Simulation summary

non-crystalline silicon oxycarbide containing 9 atom % C but no H (simulation cell Si42C10O64), reaction Si-C + CH3OH → Si-OCH3 + H-C of one molecule with one Si-C bond, lowest of all such bonds tested / r2SCAN+rVV10 (remark: this method missed its lab check on reaction energies; the glass is a bond-switching model) / energy change on reaction, starting from the free gas and the gas-free glass (negative when favoured): -2.76 eV
the reaction HfCp2Cl2* + SiI3* → HfCp2Cl* + SiClI3* on Si-terminated HfSi(210) (axes b < c < a) / rev-vdW-DF2 (remark: this method puts whole depositions too far uphill; an adsorbate has partly split; a pose with a barely broken bond is lower) / reaction energy relative to isolated adsorbed species, without coadsorbate interactions: 0.67 eV
the reaction SiHN(C(CH3)(NCH3))(CH3)* → Me-amd* + SiH* on Co/Si-terminated CoSi2(110), Me-amd: N,N'-dimethylacetamidinate / rev-vdW-DF2 (remark: not checked against measurements) / reaction energy relative to isolated adsorbed species, without coadsorbate interactions: -0.58 eV
reaction Al(CH3)2* + RuF5* → Al(CH3)2F* + RuF4* on the Al/Ru-terminated RuAl(110) surface / rev-vdW-DF2 (remark: this method puts whole depositions too far uphill) / reaction energy relative to isolated adsorbed species, without coadsorbate interactions: -1.58 eV
(111) surface of silicon with every outermost atom terminated by a single hydrogen atom, etch step (*Si)3Si(OH) + H2O2(g) → (*Si)2Si(OH)2 + *Si(OH) (H2O2 breaking the Si-Si back bond), A_cell = 1.15 nm² / RPBE//r2SCAN+rVV10 (remark: not checked against measurements) / energy change on forming the product from the separated reactants: -2.54 eV
elementary step CHCHCHCCHCH* + * → CHCHCCHCCH* + H* on Rh(100) / rev-vdW-DF2 (remark: not checked against measurements) / reaction energy relative to isolated adsorbed species, without coadsorbate interactions: -0.26 eV
conversion of surface-bound H2O to surface-bound OH and one H adatom on Mo(321) with acac preadsorbed at an areal density of 1.8 nm⁻², 1.67 nm² cell, acac: acetylacetonate / optB88-vdW//rev-vdW-DF2 (remark: not checked against measurements; the layer has a lower arrangement that the search missed) / reaction energy relative to isolated adsorbed species, without coadsorbate interactions: -1.85 eV
the reaction cyclo[C(O)CH2CH2CHCHCH2CH2CH]* → cyclo[C(O)CH2CH2CCHCH2CH2CH]* + H* on Pt(111) / r2SCAN+rVV10//rev-vdW-DF2 (remark: not checked against measurements) / reaction energy relative to isolated adsorbed species, without coadsorbate interactions: -0.14 eV